Simulation summary

tetragonal Pd5ZnSi (P4/mmm)
functional: r2SCAN meta-GGA
Pd 4d projected DOS at the Fermi level (states/eV per Pd atom): 0.24
Zn 3d projected DOS at the Fermi level (states/eV per Zn atom): 0.016
Si 3p projected DOS at the Fermi level (states/eV per Si atom): 0.51

trigonal Y3SbP2 (P-3m1)
functional: r2SCAN meta-GGA
Y 4d projected DOS at the Fermi level (states/eV per Y atom): 0.18
Sb 5s projected DOS at the Fermi level (states/eV per Sb atom): 0.001
Sb 5p projected DOS at the Fermi level (states/eV per Sb atom): 0.28
P 3p projected DOS at the Fermi level (states/eV per P atom): 0.055